DFT results

DFT-PBE predicts that orthorhombic BaAg2ZrTe4 (space group Cmm2) (uniaxial strain ε = +0.5% along [010]) has a hole mass (harmonic mean over directions) of 0.576 m_e, an energy relative to the unstrained cell of 0.118 meV/atom and a uniaxial stress, positive in tension of 0.273 GPa.